DFT results

Within r2SCAN+rVV10, orthorhombic Ba3WN4 (Pbca) is found to have an elongation of the equilibrium crystal shape of 1.16, a Wulff shape flatness of 1.119, a relative area of the most exposed facet family in the Wulff construction of 48 %, a weighted surface energy of the Wulff shape of 0.78 J/m^2, a 5 nm particle formation energy of -1.045 eV atom⁻¹ and a sphericity of the equilibrium crystal shape of 0.88.